Calculated properties

revPBE predicts that VReSe$_{4}$ [P$\bar{6}$m2] has a density of states within about 0.2 eV of the Fermi level of 0.853 states/eV per atom, a spin polarisation near the Fermi level of -15.45 % and a largest spin moment on one atom of 0.341 μB.
PBE predicts that D023 hafnium trialuminide [I4/mmm] has a density of states within about 0.2 eV of the Fermi level of 0.289 states/eV per atom.
PBEsol predicts that Ta2Nb2AsBi3 [C2] has a density of states within about 0.2 eV of the Fermi level of 0.275 states/eV per atom.
LDA predicts that KNi$_{2}$Se$_{2}$ [I4/mmm] (under biaxial strain of +1.6% in the (001) plane) has a density of states within about 0.2 eV of the Fermi level of 1.040 states/eV per atom.
LDA predicts that Sn4C3Ge [P3m1] (-3.6% biaxial strain in the (11-20) plane) has a density of states within about 0.2 eV of the Fermi level of 0.112 states/eV per atom, an energy relative to the unstrained cell of 31.06 meV/atom and a mean in-plane stress, positive in tension of -7.892 GPa.
PBE+D3 gives fcc gallium a density of states within about 0.2 eV of the Fermi level of 0.410 states/eV per atom and an energy relative to the Cmce structure of 15.37 meV/atom.
PBE gives Mn$_{2}$NCl [P3m1] (nonmagnetic calculation) a density of states within about 0.2 eV of the Fermi level of 1.231 states/eV per atom, a mean Fermi velocity of 0.972 10⁵ m/s and an energy relative to the ferromagnetic start of 437.3 meV per Mn atom.
LDA (VWN) gives Hf$_{2}$TiNb$_{2}$N$_{5}$ [Immm] (under biaxial strain of +0.75% in the (010) plane) a density of states within about 0.2 eV of the Fermi level of 0.436 states/eV per atom.